Computed values

La5Sb3 (P63/mcm) was studied in r2SCAN meta-GGA (remark: without LO-TO splitting), where its highest zone-center phonon frequency equals 145 cm⁻¹.
Si3GeSn2 (Imm2) (+3% uniaxial strain along [010]) was studied in r2SCAN+rVV10, where its density of states within about 0.2 eV of the Fermi level equals 0.101 states/eV per atom.